The (001) surface of HfCoSi2 (space group Cmcm) (7.8 Å film) was studied in AM05, where its computed band gap equals 0.00 eV. TiV$_{5}$Mo$_{2}$ (space group I4/mmm) was studied in TM, where its computed band gap equals 0.00 eV. The (1 1 0) surface plane of La$_{2}$AsSe (space group P4/mmm) (d$_{slab}$ = 15.2 Å) was studied in HSE06, where its computed band gap equals 0.00 eV. The (1 0 0) surface plane of Ag$_{3}$PTe$_{4}$ (space group Pmn2$_{1}$) (d$_{slab}$ = 8.7 Å) was studied in vdW-DF, where its computed band gap equals 1.10 eV.